AlNbC2 in R-3m by MACE-MPA-0 (machine-learned potential) → lowest optical phonon at the zone centre (negative if imaginary) 137.9 cm⁻¹
MnMoGe2 in P21, No. 4 by MACE-MPA-0 (machine-learned potential) → lowest optical phonon at the zone centre (negative if imaginary) 87.76 cm⁻¹